DFT results

At the DD-r2SCANH level, rhombohedral Sb₆O₈S [R-3] shows a calculated band gap of 3.0 eV.

At the DD-r2SCANH level, tetragonal MgS [P4₂/mnm] shows a calculated band gap of 5.6 eV.

At the HSE06 level, monoclinic Zr₂MoCN [C2] shows a calculated band gap of 0.0 eV.

According to r2SCAN, orthorhombic MgZn₂SeTe₂ [Imm2] has a calculated band gap of 2.1 eV.

At the LAK level, tetragonal Co₂AlSi [P4/mmm] shows a calculated band gap of 0.0 eV.

At the GW (G0W0 from r2SCAN) level, tetragonal MgLiAgTiSe₄ [I-4] shows a calculated band gap of 2.6 eV.

At the HSE06+D3 level, tetragonal BeSe [P4/nmm] (uniaxial strain ∥ [100]: +1%) shows a calculated band gap of 3.5 eV. As measured, unstrained BeSe (F-43m) has a band gap of 4.2 eV.

At the rMS-RPBEl level, hexagonal InSn [P-6m2] shows a calculated band gap of 0.0 eV. In the lab, InSn (phase not stated) shows a band gap of 0 eV (a metal, no gap).